Calculated properties

GFN1-xTB (tight binding) gives ordered GaP0.5As0.5 (#160) (38% unlike-species pairs, R3m ordering) an energy per atom referenced to the R3m-ordered phase with 25% unlike pairs of -3.118 meV/atom.